DFT results

| Crystal | Space group | Case | Method | Remark | Defect–dislocation binding energy for q = +1, positive for attraction [eV] |
|---|---|---|---|---|---|
| SiC | F-43m | As on Si's site at the C core of the Lomer edge dislocation, Burgers vector 1/2⟨110⟩, line along ⟨110⟩, glide plane (001), core structure: 5/7 ring, one defect per 12.3 Å of line | r²SCAN | this method missed its lab check in Si; the crystal between the cell's cores is strongly sheared | 0.09 |